First-principles data

monoclinic La3YO6 (space group Cm) by DFT (PBEsol) -> static permittivity 25.3
tetragonal NaLi2BrI2 (space group I4/mmm), under 3 GPa pressure by r2SCAN+D3(BJ) -> static permittivity 9.1